Calculated properties

- α-cristobalite SiO2(101) surface with 4.9 single silanol groups per nm², C atom (in C3H8O2V; bonded to H, O and 2 C) of the adsorbed product of the step O-VO(OiPr)2* → O-VHO(OiPr)* + Me2C=O (earlier: VO(OiPr)3 binds at O-H and loses OiPr as iPrOH), coverage 0.61 per nm²: r²SCAN+rVV10 (remark: the product may have lower forms) C–H bond length 1.09 Å, C–O bond length 1.45 Å, bond distance R(C–C) 1.51 Å, vertical distance above the highest heavy atom of the adsorbate-free surface 2.2 Å
- clean rutile GeO2 (110) surface, ordered monolayer of the carboxylic acid C19H38O2 (R-COOH → RCOO* + H*, R = octadecyl, H* on a surface anion), 2.8 molecules per nm², 1 per cell: rev-vdW-DF2 (remark: not checked against measurements; sensitive to the slab's thickness) energy change per molecule on reaction of the gas with the uncoated surface (negative if energy is released) -3.40 eV, reaction energy per unit area relative to the uncoated surface and gas-phase molecules (negative = favorable) -9.5 eV/nm²
- tetragonal TiSrO3, V_Ti center, net spin 0 μB at charge 0 and 1 μB at charge -1, in a metastable form at charge 0: HISS (remark: a lower electronic state was found; one charge is never the lowest (negative U); depends on the cell's size; may include a distortion of the host itself) mass-weighted lattice relaxation ΔQ between the 0 and -1 charge states 4.30 amu^½ Å, maximum atomic displacement between charge states 0 and -1 0.57 Å
- O vacancy close to the GaN(0001)/Al2SiO5 interface, 5.0 Å into the amorphous Al2SiO5 from interface 1, the Ga face, (0001), of GaN against Al2SiO5, total charge 0, reaction: the O vacancy + H2 → 2 H on its cations: DFT-HSE06 (remark: one path at one site in one model; may include a change elsewhere in the stack; not checked against measurements) relative energy of the initial state (zero: separated neutral site and H2 gas molecule) 0.13 eV, ETS − E(site⁰) − E(H2, gas) 1.94 eV, final-state energy relative to the isolated neutral site and gas-phase H2 -0.48 eV